Simulation summary

compound	symmetry	system	method	strain ε at the optimal simple lattice match with InP(001) [%]	strain ε of the best symmetry-retaining coincidence lattice with InP(001) [%]	area of the smallest interface cell matching the InP(001) substrate to within 2% [Å²]
AsNaZn	P4/nmm, no. 129	substrate: InP(001)	DFT (r2SCAN)	0.8	0.8	17